Simulation summary

The (11$\bar{2}$0) facet of Cu$_6$TaTi$_2$ (No. 191) (10.9 Å thin film) was studied in HISS, where its N(E) within ~0.2 eV of E$_F$ equals 0.477 states/eV per atom.
Within LDA, the (0001) facet of Ni$_3$Mg (No. 194) (4.1 Å thin film) is found to have a N(E) within ~0.2 eV of E$_F$ of 1.440 states/eV per atom, a spin polarisation in the vicinity of the Fermi level of -57.34 %, a maximum atom-resolved spin moment of 0.512 μB, a magnetocrystalline anisotropy energy (positive for an easy axis) of -0.020 meV atom⁻¹, an areal magnetocrystalline anisotropy energy density of the film (easy axis positive) of -0.117 mJ/m² and an orbital contribution to the magnetic moment of the most magnetic element of 0.042 μB.
Within BEEF-vdW, a sheet of Hf3Ta2Se10 (C2/m) (1 layer) is found to have a N(E) within ~0.2 eV of E$_F$ of 0.363 states/eV per atom.
Within r2SCAN+rVV10, the (100) facet of ScNi$_2$B$_2$C (scandium nickel borocarbide) (No. 139) (6.7 Å thin film) is found to have a N(E) within ~0.2 eV of E$_F$ of 0.540 states/eV per atom.
Pd$_2$PtHf (No. 63) was studied in PBEsol, where its N(E) within ~0.2 eV of E$_F$ equals 0.236 states/eV per atom, its Hill-averaged shear modulus G$_H$ equals 89.49 GPa, its aggregate Young's modulus Y (VRH) equals 236.4 GPa, its Poisson's ratio (Voigt–Reuss–Hill average) equals 0.321, its longitudinal acoustic velocity (polycrystalline average) equals 4.662 km s⁻¹ and its transverse sound velocity v$_t$ of the polycrystalline aggregate equals 2.395 km s⁻¹.
The (11-20) surface of Ti4Ru (R-3m) (6.6 Å film) was studied in PBEsol, where its N(E) within ~0.2 eV of E$_F$ equals 1.544 states/eV per atom.
Within r2SCAN, the (101) facet of MoV$_8$ (No. 139) (5.6 Å thin film) is found to have a N(E) within ~0.2 eV of E$_F$ of 1.319 states/eV per atom.
Within PBEsol, Sn$_2$InPdBa (No. 107) is found to have a N(E) within ~0.2 eV of E$_F$ of 0.371 states/eV per atom, a Hill-averaged shear modulus G$_H$ of 26.51 GPa, an aggregate Young's modulus Y (VRH) of 69.57 GPa, an elastic tensor component C$_{11}$ of 99.88 GPa, an elastic tensor component C$_{12}$ of 34.31 GPa and an elastic tensor component C$_{13}$ of 48.12 GPa.
Fe3Al2B2 (Cmmm) was studied in r2SCAN, where its N(E) within ~0.2 eV of E$_F$ equals 0.442 states/eV per atom, its spin polarisation in the vicinity of the Fermi level equals 60.08 %, its Hill-averaged shear modulus G$_H$ equals 95.99 GPa, its aggregate Young's modulus Y (VRH) equals 242.7 GPa, its maximum atom-resolved spin moment equals 1.433 μB and its Poisson's ratio (Voigt–Reuss–Hill average) equals 0.264.
Sn$_2$Ti$_6$O (No. 225) was studied in BEEF-vdW, where its N(E) within ~0.2 eV of E$_F$ equals 1.284 states/eV per atom.
Within r2SCAN+SOC, RuB (Immm) is found to have a N(E) within ~0.2 eV of E$_F$ of 0.295 states/eV per atom and an average electron speed at the Fermi level of 6.453 10⁵ m/s.
Within WC, CuYP (No. 187) is found to have a N(E) within ~0.2 eV of E$_F$ of 0.481 states/eV per atom and an average electron speed at the Fermi level of 4.496 10⁵ m/s.